First-principles data

Tm6IO12 (No. 148) by r²SCAN (remark: 4f moments left out; the magnetic order is undecided) → site magnetic moment (max.) 0.12 μB, saturation magnetization 0.05 T, absolute DOS spin polarization at EF 12 %
Mn3Ga2Al2 (No. 65) by r²SCAN → site magnetic moment (max.) 3.23 μB, saturation magnetization 0.38 T, absolute DOS spin polarization at EF 1 %, ferromagnetic stabilization energy relative to the lowest competing magnetic order -36 meV per magnetic atom